Formula & Symmetry & Theory & Remark & Result & lab value \\
\hline
Mg$_{2}$FeH$_{6}$ & Fm-3m, no. 225 & r2SCAN & - & density 2.85 g/cm³; energy above competing phases -132 meV/atom; cohesive energy 2.78 eV/atom & density = 2.72 g/cm³ \\
AuIrF$_{8}$ & C2/m, no. 12 & PBE & - & magnetic moment 0.00 μB/atom & - \\
Nd$_{4}$Cu$_{3}$MoO$_{12}$ & Pmn2$_{1}$, no. 31 & r2SCAN & 4f moments left out & largest atomic moment 0.58 μB; magnetisation 0.04 T; lead of parallel spins over the best other order -58 meV per magnetic atom & - \\
TlBi2Br7 & P-1 & HSEsol & - & calculated least direct gap 3.57 eV; calculated band gap with spin-orbit coupling 2.69 eV; density 5.76 g/cm³; energy above competing phases 12 meV/atom & - \\